{"formula": "monoclinic GaInAg2Te2Se2", "sg": "C2", "xc": "r2SCAN+rVV10", "m_e* [mₑ]": 0.09}
{"formula": "cubic HgIn2S4 (mercury thioindate)", "sg": "Fd-3m", "xc": "DFT (r2SCAN)", "m_e* [mₑ]": 0.10}
{"formula": "PbPaBr6", "sg": "R-3", "xc": "r2SCAN+rVV10", "m_e* [mₑ]": 3.20}
{"formula": "Tl3Pb2UTe6", "sg": "C2/m", "xc": "r2SCAN+rVV10", "m_e* [mₑ]": 3.60}
{"formula": "triclinic C16H24Br2N4O2S2", "sg": "P-1", "xc": "r2SCAN+rVV10", "m_e* [mₑ]": 4.20}
{"formula": "C14H19NO", "sg": "P21", "xc": "r2SCAN+rVV10", "m_e* [mₑ]": 6.90}
{"formula": "monoclinic HoPmNa2Se4", "sg": "P2/m", "xc": "r2SCAN+rVV10", "m_e* [mₑ]": 0.52}
{"formula": "GdBiCu2O2S2", "sg": "P4mm", "xc": "DFT (r2SCAN)", "m_e* [mₑ]": 0.30}
{"formula": "rhombohedral CdHgO2", "sg": "R-3m", "xc": "DFT (r2SCAN)", "m_e* [mₑ]": 0.34}
{"formula": "monoclinic UNa2Te2O10", "sg": "C2/m", "xc": "DFT (r2SCAN)", "m_e* [mₑ]": 20.00}
{"formula": "trigonal CaAt2 (calcium astatide)", "sg": "P-3m1", "xc": "r2SCAN+rVV10", "m_e* [mₑ]": 0.70}
{"formula": "tetragonal AlNiIO6", "sg": "P42nm", "xc": "DFT (r2SCAN)", "m_e* [mₑ]": 0.45}
{"formula": "rhombohedral HfSe2 (hafnium(IV) selenide)", "sg": "R-3m", "xc": "r2SCAN+rVV10", "m_e* [mₑ]": 0.42}
{"formula": "monoclinic CaO2 (calcium dioxide)", "sg": "C2/c", "xc": "DFT (r2SCAN)", "m_e* [mₑ]": 0.98}
{"formula": "(CNS3Br)(AsF6)", "sg": "P-1", "xc": "r2SCAN+rVV10", "m_e* [mₑ]": 12.00}
{"formula": "K3LiZr3S8", "sg": "R-3m", "xc": "DFT (r2SCAN)", "m_e* [mₑ]": 0.88}